Computed values

We ran transition-state theory on HSE06-D3(BJ)//r2SCAN+rVV10 with a ωB97M-V cluster correction on the reaction O-Ta(NMe2)4* → O-TaH(NMe2)3* + MeN=CH2 (β-hydride elimination; following O-H* + Ta(NMe2)5 → O-Ta(NMe2)4* + HNMe2; the grafted Ta is bonded to one O of the surface) on α-cristobalite SiO2(101) with 4.9 single silanols per nm² (1.63 nm² cell) (remark: not checked against measurements; a lower path may exist; the products lie above the transition state; the saddle may be that of another motion) and found that its log_10 of the elementary rate constant k in s⁻¹ for passage over the barrier at T = 100 °C is -8.9, its log_10 of the elementary rate constant k in s⁻¹ for passage over the barrier at T = 200 °C is -4.2, its log_10 of the elementary rate constant k in s⁻¹ for passage over the barrier at T = 300 °C is -1.1 and its log_10 of the elementary rate constant k in s⁻¹ for passage over the barrier at T = 400 °C is 1.0.